Within HISS + transition-state theory with r²SCAN prefactors, vacant O site in amorphous In–Ga–Zn oxide (In:Ga:Zn = 1:1:2) (realization no. 4 of the 162-atom cell) (remark: a learned potential made the glass; not checked against measurements; corrected for the glass's own relaxation) is found to have an E_a of defect diffusion in charge state +2, 100–400 °C of 1.17 eV and a log10 of the diffusion prefactor in cm²/s (charge +2, 100 to 400 °C) of -2.2.

Within r²SCAN + transition-state theory, H interstitial in an amorphous Sn-Zn mixed oxide (Sn:Zn = 1:2 by moles of metal) (realization no. 1 of the 154-atom cell) (remark: a learned potential made the glass; the activation energy is too high, to judge by measurements on In-Ga-Zn oxides) is found to have an E_a of defect diffusion in charge state +1, 100–400 °C of 1.10 eV and a log10 of the diffusion prefactor in cm²/s (charge +1, 100 to 400 °C) of -3.1.

interstitial H in amorphous SnO2 (156-atom sample no. 2) was studied in HSE06 + transition-state theory with r²SCAN prefactors (remark: a learned potential made the glass; the activation energy is too high, to judge by measurements on In-Ga-Zn oxides), where its E_a of defect diffusion in charge state +1, 100–400 °C equals 1.61 eV and its log10 of the diffusion prefactor in cm²/s (charge +1, 100 to 400 °C) equals -0.7.